Calculated properties

When ordered Sn₁.₅Ge₀.₅SiN₄ (Pm) (+0.5% (100) biaxial strain) is calculated with SevenNet-l3i5+D3(BJ) (machine-learned potential), the average volume per atom is 14 Å^3/atom.
When ordered Hf₀.₂₅Ti₀.₇₅O₂ (C2/m) is calculated with DFT-PBEsol, the direction-averaged hole mass mh (harmonic mean) is 2.582 mₑ.
We ran DFT-PBEsol on ordered Sr₀.₅Ca₀.₅TiO₃ (P4/mmm) and found that its E_f is -3.2 eV/atom.
When CuPt-ordered InGaAs2 (R3m) (+4.5% biaxial strain in the (0001) plane) is calculated with r²SCAN+D3(BJ), the E_strained − E_unstrained is 40.41 meV per atom and the mean biaxial stress (tension positive) is 5.327 GPa.
When Al₆NbTa₂ (C222) is calculated with PET-OMat-S (machine-learned potential) (remark: without LO-TO splitting), the highest Γ-point phonon frequency is 336 1/cm.
We ran revTPSS on Au₃Cl₆Li₂ (C2/m) (under an applied pressure of 4.5 GPa) (remark: doubtful) and found that its average DOS within approximately ±0.4 eV of the Fermi level is 0.323 states/eV per atom.
We ran DFT-PBE on FeNi₆Pt (Fm3̄m) and found that its magnetization M is 0.9 μB/atom.
When ordered In₀.₄Ga₀.₂Al₀.₄N (R3m) is calculated with PET-OMat-S (machine-learned potential), the second-order elastic constant C44 is 70.05 GPa.